Computed values

We ran r2SCAN+D4 on N_O in rock-salt magnesium oxide (1 in 16) and found that its total magnetization of the cell is 1 μB and its max. atomic spin moment ms is 0.576 μB. We ran PBEsol on Cd substituting for In in InGaO3 (R3c) (1 in 8) and found that its total magnetization of the cell is 1 μB and its max. atomic spin moment ms is 0.097 μB. We ran BLYP on a neutral Sn vacancy in alpha-PbO2-type SnO2 (Pbcn) (48-atom cell) and found that its total magnetization of the cell is 4 μB and its max. atomic spin moment ms is 0.719 μB. When neutral V_F (site 2 of 3) in InBF4 (indium(I) tetrafluoroborate) (No. 62) (24-atom cell) is calculated with r²SCAN, the total magnetization of the cell is 0.999 μB and the max. atomic spin moment ms is 0.214 μB. When Br_Cl (4-fold site) in Rb3Cr2Cl9 (No. 194) (1 in 18) is calculated with r²SCAN, the total magnetization of the cell is 12 μB and the max. atomic spin moment ms is 2.653 μB. We ran PBEsol+D3(BJ) on P_O in Cu2O (copper(I) oxide) (No. 224) (1 in 8) (remark: doubtful) and found that its total magnetization of the cell is 0.000 μB and its max. atomic spin moment ms is 0.000 μB. We ran LDA on Pb_As in Na2Mn2AsSb (No. 99) (1 in 4) (remark: doubtful) and found that its total magnetization of the cell is 0.187 μB and its max. atomic spin moment ms is 3.339 μB. When neutral V_Co in CoAl (cobalt aluminide) (No. 123) (under -0.5% of biaxial strain in the (001) plane, 32-atom cell) is calculated with PBE, the total magnetization of the cell is 0.711 μB and the max. atomic spin moment ms is 0.098 μB. When neutral V_Zn in ordered Mg0.5Zn0.5O (No. 160) (28-atom cell) is calculated with PBEsol, the total magnetization of the cell is 2 μB and the max. atomic spin moment ms is 0.259 μB. When neutral V_Ga (site 1 of 8) in ordered GaSe0.875S0.125 (No. 1) (32-atom cell) is calculated with PBE+D3 (remark: doubtful), the total magnetization of the cell is 0.289 μB and the max. atomic spin moment ms is 0.032 μB. We ran mBJ on neutral P_Fe in marcasite-type iron diphosphide (No. 58) (24-atom cell) and found that its total magnetization of the cell is 0.961 μB and its max. atomic spin moment ms is 0.573 μB. When neutral F_i in stishovite (silica) (24-atom cell) is calculated with PBEsol+D3(BJ), the total magnetization of the cell is 1 μB and the max. atomic spin moment ms is 0.379 μB.